{"compound": "Na2BaSr2Sn2", "space_group": "R-3m", "method": "DFT-r2SCAN", "formation energy [eV/atom]": -0.54}
{"compound": "Mg5Zn", "space_group": "Amm2, #38", "method": "DFT-r2SCAN", "formation energy [eV/atom]": 0.00}
{"compound": "MgRuAs", "space_group": "P-62m, #189", "method": "DFT-r2SCAN", "formation energy [eV/atom]": -0.43}
{"compound": "Ba2Zn2Sn3", "space_group": "Cmcm, #63", "method": "DFT-r2SCAN", "formation energy [eV/atom]": -0.50}
{"compound": "Ce3Ni2Sn7", "space_group": "Cmmm, #65", "method": "DFT-r2SCAN", "formation energy [eV/atom]": -0.61}
{"compound": "Tl2PbThS4", "space_group": "P2/m, #10", "method": "r2SCAN+rVV10", "formation energy [eV/atom]": -1.19}
{"compound": "MoO3", "space_group": "Pc, #7", "method": "r2SCAN+rVV10", "formation energy [eV/atom]": -2.01, "expt.": "MoO3 (orthorhombic MoO3 type, Pnma): formation enthalpy -1.955 eV/atom (298 K)"}
{"compound": "Mg2Ir5Si3", "space_group": "Cmc21", "method": "DFT-r2SCAN", "formation energy [eV/atom]": -0.62}
{"compound": "KZn2AsH2", "space_group": "P21/m, #11", "method": "DFT-r2SCAN", "formation energy [eV/atom]": -0.26}
{"compound": "Tl2AgCuCl6", "space_group": "I4/mmm", "method": "r2SCAN+U+rVV10", "formation energy [eV/atom]": -0.86}
{"compound": "CaHfZn", "space_group": "P4/nmm, #129", "method": "DFT-r2SCAN", "formation energy [eV/atom]": -0.12}
{"compound": "Rb4Bi3SbSe8", "space_group": "R-3m, #166", "method": "r2SCAN+rVV10", "formation energy [eV/atom]": -0.88}
{"compound": "Cs2TlCa2Cl7", "space_group": "I4/mmm, #139", "method": "r2SCAN+rVV10", "formation energy [eV/atom]": -2.40}
{"compound": "YFe2Si2", "space_group": "I4/mmm", "method": "DFT-r2SCAN", "formation energy [eV/atom]": -0.58}
{"compound": "K5AgI6", "space_group": "C2/m, #12", "method": "r2SCAN+rVV10", "formation energy [eV/atom]": -1.42}
{"compound": "Sc5HfIn2", "space_group": "Pbam", "method": "DFT-r2SCAN", "formation energy [eV/atom]": -0.31}
{"compound": "V4P3", "space_group": "Cmcm", "method": "DFT-r2SCAN", "formation energy [eV/atom]": -0.94}
{"compound": "LiGeS2", "space_group": "P-1, #2", "method": "DFT-r2SCAN", "formation energy [eV/atom]": -0.82}
{"compound": "CuGeO3", "space_group": "P-1", "method": "r2SCAN+U", "formation energy [eV/atom]": -1.44}
{"compound": "CaNi4Si6", "space_group": "I-42m, #121", "method": "DFT-r2SCAN", "formation energy [eV/atom]": -0.36}
{"compound": "Sr2PdCu", "space_group": "P21/m, #11", "method": "DFT-r2SCAN", "formation energy [eV/atom]": -0.35}
{"compound": "Na2S", "space_group": "P63/mmc, #194", "method": "DFT-r2SCAN", "formation energy [eV/atom]": -1.18, "expt.": "Na2S (Fm-3m): formation enthalpy -364.8 kJ/mol (298 K)"}
{"compound": "Y5Pd2Bi", "space_group": "I4/mcm, #140", "method": "DFT-r2SCAN", "formation energy [eV/atom]": -0.76}
{"compound": "Ra3TiTa2O9", "space_group": "P-1, #2", "method": "r2SCAN+U", "formation energy [eV/atom]": -3.25}